Calculated properties

r2SCAN ΔSCF on HSE06+D3(BJ) geometries run on amorphous HfO2 on monolayer WS2, W atom (bonded to 5 S at 2.37 to 2.40 Å; 2.4 Å from the defect's centre; 3.0 Å into the monolayer WS2 from the other interface) at an S vacancy (charge 0; 1.5 Å into the monolayer WS2 from the interface) in a stack (remark: atoms' shifts narrowly missed their lab check; one small model of the interface) finished: core-level W 4f binding-energy shift (relative to the same atom without the defect) = -0.07 eV
PBEsol ΔSCF on r2SCAN geometries run on a-SiO2 between two W(110) contacts (1.8 extra O/nm²), W atom (bonded to 1 O at 2.05 Å and 10 W at 2.70 to 3.21 Å; bonded to the added O; 4.4 Å into the electrode from the electrode's other outer plane) at interstitial O (3.6 Å into the electrode from the electrode's outer plane) in a stack (remark: atoms' shifts narrowly missed their lab check; one small model of the interface; the stack has a lower, rebuilt form) finished: core-level W 4f binding-energy shift (relative to the same atom without the defect) = 0.23 eV, initial-state part of the W 4f shift (relative to the same atom without the defect) = 0.29 eV, final-state (screening) part of the W 4f shift (relative to the same atom without the defect) = -0.06 eV
PBEsol ΔSCF on r2SCAN geometries run on Hf0.5Zr0.5O2 (orthorhombic) between two W(001) contacts, W atom (bonded to 1 H at 1.85 Å and 10 W at 2.74 to 3.23 Å; bonded to the added H; 3.1 Å into the electrode from the electrode's outer plane that the polarization points away from) at interstitial H (3.0 Å into the electrode from the electrode's outer plane that the polarization points towards) in a stack (remark: atoms' shifts narrowly missed their lab check; one small model of the interface) finished: core-level W 4f binding-energy shift (relative to the same atom without the defect) = 0.11 eV, initial-state part of the W 4f shift (relative to the same atom without the defect) = 0.12 eV, final-state (screening) part of the W 4f shift (relative to the same atom without the defect) = -0.01 eV
PBEsol ΔSCF on r2SCAN geometries run on 2H-WSe2 (space group P63/mmc), Nb on W's site next to a vacancy of Se, 2H polytype, at the measured lattice, charge -1, atom: W with 5 Se at 2.50 to 2.54 Å and 1 Nb at 3.11 Å, 2.5 Å from the defect (remark: such values missed their lab check, which had only other elements) finished: core-level W 4f binding-energy shift (relative to the perfect crystal) = -0.50 eV
HSE06 ΔSCF on r2SCAN geometries run on monoclinic hafnium(IV) oxide, carbon–tungsten complex (CO–WHf), charge +2, on the O site with 3 Hf at 2.04 to 2.14 Å, atom: W with 1 C at 1.88 Å and 6 O at 1.99 to 2.14 Å, part of the defect (remark: such values missed their lab check, which had only other elements) finished: core-level W 4f binding-energy shift (relative to W on Hf's site at charge +2) = -2.39 eV
PBEsol ΔSCF on r2SCAN geometries run on HfZrO4 (space group Pc), W on Hf's site next to a vacancy of Zr, polar orthorhombic phase, Hf and Zr in alternate (001) planes, charge 0, atom: W with 7 O at 1.77 to 2.21 Å, part of the defect (remark: such values missed their lab check, which had only other elements) finished: core-level W 4f binding-energy shift (relative to W on Hf's site at charge +2) = -0.45 eV
r2SCAN ΔSCF on HSE06+D3(BJ) geometries run on a-HfO2-coated WSe2 monolayer, W atom (bonded to 1 H at 1.86 Å and 5 Se at 2.50 to 2.53 Å; bonded to the added H; 3.1 Å into the monolayer WSe2 from the other interface) at a Se vacancy with added 2 H (charge -1; spin moment 1 μB; 2.0 Å into the monolayer WSe2 from the interface) in a stack (remark: atoms' shifts narrowly missed their lab check; one small model of the interface; the mean of any spin-split line) finished: core-level W 4f binding-energy shift (relative to the same atom without the defect) = -0.59 eV